Simulation summary

Crystal & Space group & System & Theory & Density of states within about 0.2 eV of the Fermi level [states/eV per atom] \\
\hline
nickel tin selenide (Ni$_{6}$SnSe$_{2}$) & I4mm & - & r2SCAN+rVV10 & 0.618 \\
iridium nickel germanide (Ir$_{2}$NiGe$_{4}$) & C2/m & (001) surface plane, 11.1 Å film & r2SCAN+rVV10 & 0.471 \\